DFT results

Formula	Symmetry	Case	Functional	Remark	Result
VN	P6̄m2	Ca diffusion via vacancies, on V's site, paired with a vacancy of V	DFT (r2SCAN)	a structure wasn't relaxed in its final electronic state	net Bader charge of the Ca atom in the transition state 1.27 e; transition-state calcium magnetic moment 0.09 Bohr magnetons; relaxation volume at the saddle point 9.9 Å³; shortest Ca-N interatomic distance at the saddle point 2.15 Å; shortest Ca-V interatomic distance at the saddle point 2.67 Å
sinoite (Si₂N₂O)	-	Mn-on-Si substitution, charge +1, spin 1, about C1 symmetry, nucleus: N with 1 Mn at 1.75 Å and 2 Si at 1.75 to 1.77 Å, 1.75 Å from the atom with the most spin	hybrid DFT (HSE06)	-	spin-up minus spin-down p occupation in the atom's PAW sphere -0.028 electrons